DFT results

An In atom (bonded to 5 O; 3.91 Å from the defect) at interstitial H (charge -1; as H on metal; nearest metals In at 2.0 Å, In at 2.1 Å, In at 2.4 Å, In at 2.8 Å and In at 3.3 Å) in amorphous In2O3 was studied in r2SCAN meta-GGA (remark: not checked against measurements; a learned potential made the glass; usually not the lowest form at this charge; without the cell's charged background, about 0.2 eV higher per unit of positive charge; with the core hole its sign may differ), where its initial-state In 1s core-level shift (CLS) from the mean In binding energy in the defect-free film equals 0.41 eV and its In 1s binding energy shift in the initial-state approximation, relative to the same atom without the defect equals 0.06 eV. Within r2SCAN meta-GGA, an In atom (neighbours O at 2.07, 2.11, 2.12, 2.22 and 2.52 Å; nearest metal Zn at 3.02 Å; 3.57 Å from the defect) at an O vacancy (charge +2; the missing O was bonded to 3 In and 1 Zn; nearest metals In at 2.1 Å, In at 2.4 Å, In at 2.7 Å, Zn at 2.8 Å and Zn at 3.4 Å) in In-Ga-Zn oxide (amorphous, 2:1:3 metal atomic ratio) (remark: not checked against measurements; a learned potential made the glass; includes a lasting rearrangement of the glass; without the cell's charged background, about 0.2 eV higher per unit of positive charge; with the core hole its sign may differ) is found to have an initial-state In 1s core-level shift (CLS) from the mean In binding energy in the defect-free film of 0.57 eV and an In 1s binding energy shift in the initial-state approximation, relative to the same atom without the defect of 0.32 eV. Within r2SCAN meta-GGA, an In atom (bonded to 5 O and 1 H; to 6 O without the defect; 2.00 Å from the defect) at an O vacancy holding two H (charge +2; as one H on metal and a hydroxyl; the missing O was bonded to 3 In; nearest metals In at 2.0 Å, In at 2.1 Å, In at 2.3 Å, Zn at 3.4 Å and In at 3.6 Å) in amorphous In-Zn oxide (In:Zn = 5:1) (remark: not checked against measurements; a learned potential made the glass; without the cell's charged background, about 0.2 eV higher per unit of positive charge; with the core hole its sign may differ) is found to have an initial-state In 1s core-level shift (CLS) from the mean In binding energy in the defect-free film of 0.39 eV and an In 1s binding energy shift in the initial-state approximation, relative to the same atom without the defect of 1.03 eV. An In atom (bonded to 5 O; to 6 O without the defect; 2.65 Å from the defect) at an O vacancy (charge +2; the missing O was bonded to 4 In; nearest metals In at 2.2 Å, In at 2.4 Å, In at 2.6 Å, In at 2.7 Å and In at 3.5 Å) in a-In-Ga-O (cation ratio In:Ga = 2:1) was studied in r2SCAN meta-GGA (remark: not checked against measurements; a learned potential made the glass; without the cell's charged background, about 0.2 eV higher per unit of positive charge; with the core hole its sign may differ), where its initial-state In 1s core-level shift (CLS) from the mean In binding energy in the defect-free film equals 0.48 eV and its In 1s binding energy shift in the initial-state approximation, relative to the same atom without the defect equals 0.16 eV. An In atom (bonded to 5 O and 1 H; to 6 O without the defect; 2.27 Å from the defect) at an O vacancy holding one H (charge +1; as H on metal; the missing O was bonded to 4 In; nearest metals In at 1.9 Å, In at 2.4 Å, In at 2.4 Å, In at 2.8 Å and Zn at 3.5 Å) in amorphous In-Zn oxide (In:Zn = 2:1) was studied in r2SCAN meta-GGA (remark: not checked against measurements; a learned potential made the glass; without the cell's charged background, about 0.2 eV higher per unit of positive charge; with the core hole its sign may differ), where its initial-state In 1s core-level shift (CLS) from the mean In binding energy in the defect-free film equals 0.08 eV and its In 1s binding energy shift in the initial-state approximation, relative to the same atom without the defect equals 0.27 eV. An In atom (with a share of the trapped electrons; neighbours O at 2.07, 2.17, 2.20 and 2.27 Å; nearest metal In at 2.79 Å; 2.82 Å from the defect) at interstitial H (charge -1; as a hydroxyl; nearest metals Ga at 2.4 Å, In at 2.8 Å, In at 3.0 Å, In at 3.2 Å and Ga at 3.2 Å) in amorphous In-Ga-Zn oxide (In:Ga:Zn = 3:2:1) was studied in r2SCAN meta-GGA (remark: not checked against measurements; a learned potential made the glass; it may ionize in a larger cell; metals trap two of the electrons, and in HSE06 such forms are almost never as stable as charge +1; includes a lasting rearrangement of the glass; without the cell's charged background, about 0.2 eV higher per unit of positive charge; with the core hole its sign may differ), where its initial-state In 1s core-level shift (CLS) from the mean In binding energy in the defect-free film equals 0.12 eV and its In 1s binding energy shift in the initial-state approximation, relative to the same atom without the defect equals -0.28 eV.